Formula  Space group  Case  Theory  Remark  Result
NaBiSe2  I41/amd  -  r2SCAN+rVV10  -  net moment 0.00 μB per atom
Mn$_7$Ni$_{17}$Sn$_8$  Fm-3m  -  DFT-r2SCAN  -  energy of formation -0.21 eV per atom
ZnAu2SiS4  P-42c  -  r2SCAN+rVV10  -  shear modulus 5 GPa; Young's modulus 14 GPa
Cu$_2$Zn$_2$Ge$_3$I$_{12}$  C2/m  -  r2SCAN+rVV10  -  net moment 0.00 μB per atom
NbRuSi$_2$  Pnma  -  DFT-r2SCAN  -  bulk modulus 217 GPa
ScWMo$_2$  P4/nmm  -  DFT-r2SCAN  -  energy of formation 0.02 eV per atom
CuBe$_2$AlTe$_3$Se  P1  -  DFT-HSE06  -  theoretical least direct gap 2.30 eV; density 5.07 g/cm³; energy above competing phases 50 meV/atom
Cs$_6$AgI$_5$  P-3m1  -  r2SCAN+rVV10  -  volume 46.0 Å³ per atom
Ti$_2$O$_2$(SO$_4$)(OH)$_2$·2H$_2$O  C2/c  -  DFT-HSE06  -  theoretical band gap 5.14 eV
CuIn$_{31}$P$_{31}$At  R3m  -  DFT-HSE06  -  theoretical band gap 1.21 eV
Sc4Hg2C3  P-3m1  no spin  DFT-r2SCAN  -  density 6.90 g/cm³; cohesive energy 4.93 eV/atom; states at Fermi level 0.428 per eV per atom
Fe$_5$Te$_4$  I4/m  -  DFT-r2SCAN  -  largest atomic moment 2.93 μB; magnetisation 0.00 T; size of the spin polarisation at Fermi level 0.00 %; lead of parallel spins over the best other order -9 meV per magnetic atom
ilmenite-type ZnSnO3  R-3  -  DFT-HSE06  -  net moment 0.00 μB per atom
RbGeP  R3m  -  HSE06+D3  -  volume 25.4 Å³ per atom
AcAu$_2$  P6/mmm  -  r2SCAN+rVV10  -  net moment 0.00 μB per atom
ZrSe  I41md  -  r2SCAN+rVV10  -  energy of formation -1.57 eV per atom
W$_7$Tc$_2$Si  P4/mmm  -  DFT-r2SCAN  -  shear modulus 143 GPa; Young's modulus 371 GPa
ErPt$_2$Ga(11-20) surface  P6$_3$/mmc  -  DFT-r2SCAN  -  work function 4.06 eV
C15b Laves phase CaMgNi$_4$  -  -  DFT-r2SCAN  -  shear modulus 56 GPa; Young's modulus 145 GPa
Y2Th3Sn3  P63/mcm  -  DFT-r2SCAN  -  volume 29.9 Å³ per atom
Na$_7$Be$_8$MnSiO$_4$(AsO$_4$)$_7$  C2  -  DFT-r2SCAN  -  density 3.39 g/cm³; cohesive energy 4.95 eV/atom
NiIr$_3$  I4/mmm  -  DFT-r2SCAN  -  largest atomic moment 0.73 μB; magnetisation 0.27 T; size of the spin polarisation at Fermi level 19 %; lead of parallel spins over the best other order 16 meV per magnetic atom
Ba3Mo2O9  R-3c  -  DFT-HSE06  -  theoretical band gap 4.22 eV
Mg$_2$Ti$_3$Pd$_{19}$Au$_4$  C2/m  -  DFT-r2SCAN  -  net moment 0.00 μB per atom
Ti6Ru7Be  R-3  (10-10) surface  DFT-r2SCAN  -  surface energy 2.85 J/m²
Be$_7$HgPo$_4$Te$_4$  C2  H$_{\mathrm{i}}$ defect  r2SCAN, against HSE06's band edges  -  defect's donor level, below the conduction-band bottom 1.82 eV; defect's acceptor level, above the valence-band top 0.47 eV; defect's deepest level, from the nearer band edge 0.47 eV; formation energy of interstitial H⁺ at the valence-band top 1.41 eV
MgCd7Te8  F-43m  -  r2SCAN+rVV10  -  volume 34.4 Å³ per atom
Sr$_2$Al$_2$Ge$_3$  C2/m  -  DFT-r2SCAN  -  surface energy of the lowest termination of the easiest face 0.62 J/m²; share of Al in the easiest face as seen from above 15 %
Sr$_2$Si$_3$O$_8$  P2$_1$/c  -  DD-r2SCANH with spin-orbit coupling  -  excess of the least direct gap over the band gap by DD-r2SCANH 0.00 eV
Zr4O4Se3S  R3  N on O's site  the study of a defect (r2SCAN, against HSE06's band edges)  -  defect's formation energy in mid-gap, under the growth that favours it 0.59 eV
NbPd$_3$Te(001) surface  Amm2  -  DFT-r2SCAN  on the second side of (001), next to Te  barrier to splitting gaseous H2S in r2SCAN 1.52 eV; barrier to splitting adsorbed H2S in r2SCAN 1.62 eV; transition-state energy for splitting H2S in r2SCAN 1.52 eV; energy of H2S's fragments side by side in r2SCAN 1.39 eV
FeAl3Si2  Pbcn  -  DFT-r2SCAN  -  density 3.75 g/cm³; energy above competing phases 16 meV/atom; cohesive energy 4.28 eV/atom; states at Fermi level 0.29 per eV per atom